[r2SCAN+rVV10] C2/m NbAs2(20-1) on Fm-3m MgO(100): minimum interfacial distance = 3.09 Å, interfacial dipole = 0.835 eV
[r2SCAN+rVV10] cubic LaTe(100)/cubic Sc2O3(100) interface (remark: this method failed a lab check: work of separation): work of separation = 1.48 J/m^2
[r2SCAN+rVV10] cubic BaO(100)/cubic Ca4Al6O13(100) interface: work of separation = 1.29 J/m^2, minimum interfacial distance = 1.76 Å, interfacial dipole = -0.447 eV
[r2SCAN+rVV10 with HSE06 band edges] 1L-In2Se3-tet/1L-SiH (remark: this method failed a lab check: barrier for holes): VBM of SiH relative to In2Se3-tet = -0.0456 eV
[r2SCAN+rVV10 with HSE06 band edges] P63/mmc Ru(0001) on I41/a BaWO4(101) (remark: this method failed a lab check: a barrier's change between two metals on one substrate): n-SBH = 1.57 eV, p-SBH = 4.65 eV
[DFT-r2SCAN] ZrTa3W4 [Im-3m]: mass density = 16.53 g/cm^3, E_hull (compound itself excluded from the hull) = 134 meV atom⁻¹, cohesive energy = 7.65 eV per atom, DOS at EF = 0.96 per eV per atom
[HSE06+SOC] Si0.09375Ge0.90625/Si on Si0.5Ge0.5(001): CBM of Si relative to Si0.09375Ge0.90625 = -0.655 eV, VBM of Si0.09375Ge0.90625 relative to Si = 0.692 eV, calculated band gap of Si0.09375Ge0.90625 = 0.756 eV, calculated band gap of Si = 0.793 eV
[r2SCAN+rVV10] SnSe(100) [Pnma]/cubic Ge(111) interface: work of separation = 0.849 J/m^2, minimum interfacial distance = 2.47 Å, interfacial dipole = -0.965 eV